We ran RPBE//r2SCAN+rVV10 on the ligand transfer F* + Al(CH3)3 → CH3* + AlF(CH3)2, which hands CH3 to a top Al atom (originally bonded to 5 F) on 5-coordinate surface site on α-AlF3(01-12) (lateral cell area of 1.92 nm²) (remark: not checked against measurements) and found that its energy of the most strongly bound state found relative to the separated reactants is -1.08 eV and its reaction energy from the most strongly bound state found to the separated products is 1.86 eV.

When the ligand transfer F* + Al(C2H5)3 → C2H5* + AlF(C2H5)2, which hands C2H5 to a top Al atom (originally bonded to 2 O and 2 F) on amorphous Al2O3 film surface carrying 7.2 fluorine atoms per nm² (lateral cell area of 1.11 nm²) is calculated with HSE06-D3(BJ)//r2SCAN+rVV10 (remark: not checked against measurements; one patch of a glass that a learned potential made; the surface is metastable, as it has a lower form), the energy of the most strongly bound state found relative to the separated reactants is -2.20 eV and the reaction energy from the most strongly bound state found to the separated products is 1.86 eV.

When the ligand transfer F* + BF2Cl → Cl* + BF3, which hands Cl to a top Hf atom (originally bonded to 6 F) on HfF4(100) (lateral cell area of 1.52 nm²) is calculated with HSE06-D3(BJ)//r2SCAN+rVV10 (remark: not checked against measurements), the energy of the most strongly bound state found relative to the separated reactants is -1.10 eV and the reaction energy from the most strongly bound state found to the separated products is 0.64 eV.

When the ligand transfer F* + B(CH3)3 → CH3* + BF(CH3)2, which hands CH3 to a top In atom (originally bonded to 6 F) on InF3(01-12) (lateral cell area of 1.17 nm²) is calculated with RPBE//r2SCAN+rVV10 (remark: not checked against measurements), the energy of the most strongly bound state found relative to the separated reactants is -0.35 eV and the reaction energy from the most strongly bound state found to the separated products is 0.18 eV.